According to r2SCAN, Pt8Mg [I4/mmm] has a shear modulus of 88 GPa and a Young's modulus of 236 GPa.
At the r2SCAN level, VTiC2 [R-3m] shows a bulk modulus of 293 GPa.
According to HSE06, Pb3LiSiSe4Br3 [P-3] has a volume of 32 Å³/atom.
At the r2SCAN+rVV10 level, the (10-2) surface of As15Te2S16Br15 [P1] shows a surface energy of 0.2 J/m2.
According to r2SCAN, the (110) surface of V2TeO7 [P212121] (remark: perhaps lowered by a distortion) has a surface energy of 0.3 J/m2.
At the r2SCAN+rVV10 level, LiVO2(OH)2 [P21] shows a density of 2.51 g/cm³, an energy above competing phases of 50 meV/atom and a cohesive energy of 4.77 eV/atom.
At the r2SCAN+rVV10 level, OsHfN4 [Cmcm] shows an energy of formation of -0.3 eV/atom.
According to r2SCAN, V4Cd2C3 [P-3m1] has a volume of 12 Å³/atom.
At the r2SCANh level, Pb2Zr4N3 [R-3m] shows a computed band gap of 0.0 eV.
According to r2SCAN, Ru3Co [P63/mmc] has a density of 11.78 g/cm³, an energy above competing phases of 130 meV/atom, a cohesive energy of 5.76 eV/atom and a states at Fermi level of 0.99 per eV per atom.
According to PBEsol, Pd4BaGe12 [Im-3] has a bulk modulus of 99 GPa.
According to r2SCAN, the (116) surface of GaNi2Si2 [I4/mmm] (NM calculation) has a surface energy of 0.6 J/m2.
According to r2SCAN, Sn4Zn3CdN8 [P-4] has a shear modulus of 62 GPa and a Young's modulus of 164 GPa.
According to r2SCAN, SrTh3N4 [R-3m] has a bulk modulus of 149 GPa.
According to LDA, the (001) surface of RuV3Si8 [P4/mmm] has a surface energy of 2.4 J/m2.
According to r2SCAN, ZrHfI8 [P-1] has a bulk modulus of 6 GPa.